With r²SCAN, we obtain for an O atom (bonded to 2 In and 2 Zn; 3.66 Å from the defect) at interstitial H (charge -1; as a hydroxyl; nearest metals Zn at 2.3 Å, Zn at 2.3 Å, Zn at 2.6 Å, In at 2.6 Å and In at 2.6 Å) in In-Zn-O in the amorphous phase (In:Zn at. ratio 1:5) (remark: not checked against measurements; a learned potential made the glass; metals trap two of the electrons, and in HSE06 such forms are almost never as stable as charge +1; without the cell's charged background, about 0.2 eV higher per unit of positive charge; with the core hole its sign may differ) an initial-state O 1s binding-energy shift (relative to its element's mean in the defect-free film) of -0.24 eV and an initial-state O 1s binding-energy shift (relative to the same atom without the defect) of 0.09 eV.

With r²SCAN, we obtain for an O atom (neighbours Ga at 1.86 Å (which has 4 O), Ga at 1.90 Å (5 O), In at 2.07 Å (5 O); 3.8 Å from the defect) at an O vacancy (charge 0; the missing O was bonded to 1 In and 2 Ga; nearest metals Ga at 1.7 Å, In at 1.8 Å, Ga at 2.4 Å, Ga at 3.4 Å and Ga at 3.4 Å) in In-Ga-O in the amorphous phase (In:Ga at. ratio 1:2) (remark: not checked against measurements; a learned potential made the glass; it may ionize in a larger cell; with the core hole its sign may differ) an initial-state O 1s binding-energy shift (relative to its element's mean in the defect-free film) of 0.27 eV and an initial-state O 1s binding-energy shift (relative to the same atom without the defect) of 0.41 eV.

With r²SCAN, we obtain for an O atom (bonded to 1 In and 3 Zn; 3.80 Å from the defect) at interstitial H (charge +1; as a hydroxyl; nearest metals Zn at 2.4 Å, Zn at 2.5 Å, In at 2.7 Å, In at 2.7 Å and Zn at 3.0 Å) in In-Zn-O in the amorphous phase (In:Zn at. ratio 1:2) (remark: not checked against measurements; a learned potential made the glass; without the cell's charged background, about 0.2 eV higher per unit of positive charge; with the core hole its sign may differ) an initial-state O 1s binding-energy shift (relative to its element's mean in the defect-free film) of 0.06 eV and an initial-state O 1s binding-energy shift (relative to the same atom without the defect) of 0.11 eV.

With r²SCAN, we obtain for an O atom (neighbours Ga at 1.91 Å (which has 4 O), Ga at 1.97 Å (4 O), Ga at 2.09 Å (5 O), Zn at 2.25 Å (4 O); 2.0 Å from the defect) at an O vacancy (charge +2; the missing O was bonded to 2 Ga and 1 Zn; nearest metals Zn at 1.9 Å, Ga at 1.9 Å, Ga at 3.0 Å, Zn at 3.3 Å and Ga at 3.5 Å) in Ga-Zn-O in the amorphous phase (Ga:Zn at. ratio 2:1) (remark: not checked against measurements; a learned potential made the glass; without the cell's charged background, about 0.2 eV higher per unit of positive charge; with the core hole its sign may differ) an initial-state O 1s binding-energy shift (relative to its element's mean in the defect-free film) of 1.30 eV and an initial-state O 1s binding-energy shift (relative to the same atom without the defect) of 1.39 eV.

With r²SCAN, we obtain for an O atom (bonded to 2 In, 1 Ga and 1 Zn; 3.40 Å from the defect) at interstitial H (charge -1; as H on metal; nearest metals Ga at 1.7 Å, Zn at 1.7 Å, Ga at 2.4 Å, In at 2.9 Å and In at 2.9 Å) in amorphous InGaZnO_x (In/Ga/Zn molar ratio 3/2/1) (remark: not checked against measurements; a learned potential made the glass; usually not the lowest form at this charge; without the cell's charged background, about 0.2 eV higher per unit of positive charge; with the core hole its sign may differ) an initial-state O 1s binding-energy shift (relative to its element's mean in the defect-free film) of -0.40 eV and an initial-state O 1s binding-energy shift (relative to the same atom without the defect) of -0.09 eV.

Calculations on an O atom (bonded to 2 Ga and 1 Zn; 3.33 Å from the defect) at an O vacancy holding two H (charge +2; as one H on metal and a hydroxyl; the missing O was bonded to 2 Ga and 1 Zn; nearest metals Ga at 1.9 Å, Ga at 2.2 Å, Zn at 2.6 Å, Ga at 3.0 Å and Ga at 3.6 Å) in amorphous InGaZnO_x (In/Ga/Zn molar ratio 1/4/1) with r²SCAN (remark: not checked against measurements; a learned potential made the glass; without the cell's charged background, about 0.2 eV higher per unit of positive charge; with the core hole its sign may differ) yield an initial-state O 1s binding-energy shift (relative to its element's mean in the defect-free film) of 0.54 eV and an initial-state O 1s binding-energy shift (relative to the same atom without the defect) of 0.12 eV.

Calculations on an O atom (bonded to 3 In and 1 Zn; 2.77 Å from the defect) at an O vacancy holding one H (charge -1; as H on metal; the missing O was bonded to 2 In and 2 Zn; nearest metals Zn at 2.1 Å, Zn at 2.2 Å, In at 2.5 Å, In at 2.5 Å and In at 3.2 Å) in In-Zn-O in the amorphous phase (In:Zn at. ratio 2:1) with r²SCAN (remark: not checked against measurements; a learned potential made the glass; the structure isn't a minimum in HSE06; it may ionize in a larger cell; metals trap two of the electrons, and in HSE06 such forms are almost never as stable as charge +1; includes a lasting rearrangement of the glass; without the cell's charged background, about 0.2 eV higher per unit of positive charge; with the core hole its sign may differ) yield an initial-state O 1s binding-energy shift (relative to its element's mean in the defect-free film) of -0.05 eV and an initial-state O 1s binding-energy shift (relative to the same atom without the defect) of -0.05 eV.

Calculations on an O atom (bonded to 1 In and 2 Ga; 3.18 Å from the defect) at an O vacancy (charge 0; the missing O was bonded to 3 Ga; nearest metals Ga at 1.5 Å, Ga at 1.6 Å, Ga at 2.4 Å, In at 3.4 Å and Ga at 3.4 Å) in amorphous In-Ga oxide (In:Ga = 1:1) with r²SCAN (remark: not checked against measurements; a learned potential made the glass; with the core hole its sign may differ) yield an initial-state O 1s binding-energy shift (relative to its element's mean in the defect-free film) of -0.30 eV and an initial-state O 1s binding-energy shift (relative to the same atom without the defect) of 0.02 eV.